Computed values

With HSE06 hybrid DFT, we obtain for Cs3InI4 [Cmmm, orthorhombic] a theoretical minimum direct band gap of 3.77 eV, a theoretical band gap with SOC of 3.57 eV and a theoretical spin-orbit-corrected direct band-gap energy of 3.66 eV.

Calculations on Hf2TiIn [P4/mmm, tetragonal] with r2SCAN meta-GGA yield an average imaginary part of the interband relative permittivity (800–2500 nm) of 32.

Calculations on ZrRuAl [Pnma, orthorhombic] with r2SCAN meta-GGA yield a reflectivity (450 nm) of 60 %, a reflectivity (550 nm) of 56 %, a reflectivity (633 nm) of 56 % and a reflectivity (650 nm) of 56 %.

With r2SCAN meta-GGA, we obtain for SrCu2SbAs [P4/nmm, tetragonal] a plasma frequency of 4.40 eV, a square root of the mean-square Fermi velocity of 6.69 ×10⁵ m/s, a ρ_0 × λ of 18.1 ×10⁻¹⁶ Ω m², a plasma frequency along the direction where it is lowest of 2.18 eV, a highest plasma frequency ω_p in any direction of 5.17 eV and a product of bulk resistivity and mean free path (ρ_0λ) along the optimal axis of 13.4 ×10⁻¹⁶ Ω m².

Calculations on ordered BaCuAs0.5P0.5 [P-6m2, hexagonal] with r2SCAN meta-GGA yield a theoretical E_g of 0.00 eV.

Calculations on Y12Ni5Sn [Immm, orthorhombic] with r2SCAN meta-GGA yield an average imaginary part of the interband relative permittivity (800–2500 nm) of 35.

With r2SCAN meta-GGA, we obtain for MnPtZn2 [Pmmn, orthorhombic] a rigidity modulus of 55.6 GPa, an E of 147 GPa, a Poisson's ratio σ of 0.33, a mass per unit volume of 11.1 g cm⁻³, a bulk modulus of 140 GPa and a universal elastic anisotropy index of 0.46.

With r2SCAN+rVV10, we obtain for AcHIBr [R3m, rhombohedral] a main component V_zz of the EFG tensor at I of 6.27 ×10²¹ V/m², a η of the EFG at I of 0.00, an absolute value of eQV_zz/h at the iodine nucleus of 104 MHz, a highest zero-field quadrupole resonance frequency of the I nuclei of 31.3 MHz, a main component V_zz of the EFG tensor at Br of 1.05 ×10²¹ V/m² and a η of the EFG at Br of 0.00.

With r2SCAN meta-GGA, we obtain for K3EuSb2O6 [P-3m1, trigonal] a net magnetization of 0.50 μ_B/atom.

Calculations on Hf2MnFe [Fm-3m, cubic] with r2SCAN meta-GGA yield a real part of the dielectric constant at a wavelength of 633 nm of 0.50 and an ε_2 at 633 nm of 8.4.

With r2SCAN meta-GGA, we obtain for FeNi2GaN [P4/mmm, tetragonal] an imaginary part of the dielectric constant due to interband transitions at 0.5 eV of 26, an imaginary part of the dielectric constant due to interband transitions at 0.75 eV of 29, an imaginary part of the dielectric constant due to interband transitions at 1 eV of 29, an imaginary part of the dielectric constant due to interband transitions at 1.25 eV of 22, an imaginary part of the dielectric constant due to interband transitions at 1.5 eV of 19 and an imaginary part of the dielectric constant due to interband transitions at 2 eV of 14.

With r2SCAN meta-GGA, we obtain for Fe3NiP4 [Pm, monoclinic] a Fe 3d projected DOS at the Fermi level (states/eV per Fe atom) of 0.41, a Ni 3d projected DOS at the Fermi level (states/eV per Ni atom) of 0.23 and a P 3p projected DOS at the Fermi level (states/eV per P atom) of 0.11.

Calculations on TiNi2Pd3 [Cmmm, orthorhombic] with r2SCAN meta-GGA yield a real part of the dielectric constant at a wavelength of 633 nm of -1.9 and an ε_2 at 633 nm of 35.

Calculations on La5AsTe4 [I4/mmm, tetragonal] with r2SCAN+rVV10 yield a N(E_F) of 0.57 per eV per atom.

With r2SCAN+rVV10, we obtain for Sn3Se2S [Immm] an avg. Bader vol. (Sn) of 23.1 Å^3, an avg. Bader vol. (Se) of 29.7 Å^3 and an avg. Bader vol. (S) of 27.0 Å^3.

Calculations on NbRhZn [P-62m, hexagonal] with r2SCAN meta-GGA yield a bulk modulus B of 198 GPa.